{"compound": "ThTa2O7", "space_group": "Imma, #74", "method": "HSE", "theoretical E_gap [eV]": 3.94}
{"compound": "Sr3Mg7Ga4", "space_group": "Immm, #71", "system": "(013) facet", "method": "r²SCAN", "workfunction [eV]": 2.86}